| Formula | Space group | Functional | Calculated VBM–CBM gap [eV] |
|---|---|---|---|
| Mg2Cd2Zn2Se3S3 | P1 | HSE06 hybrid DFT | 2.71 |
| Al3Pt | Pm-3m | r2SCAN meta-GGA | 0.00 |